Task: estimate the DFT (r2SCAN) result for UCu3K2S5 (space group Cmcm).
Answer: magnitude of the U spin magnetic moment with spin-orbit coupling 1.38 μB

Q: What does DFT (r2SCAN) give for KC2O2N5 (space group P-1)?
A: The K 3p electron count per atom (filled states) is 6.0, the potassium 3p band centre (filled states only, valence band top at zero) is -11.89 eV, the C 2p electron count per atom (filled states) is 2.3, the carbon 2p band centre (filled states only, valence band top at zero) is -5.98 eV, the O 2p electron count per atom (filled states) is 4.3 and the oxygen 2p band centre (filled states only, valence band top at zero) is -3.83 eV.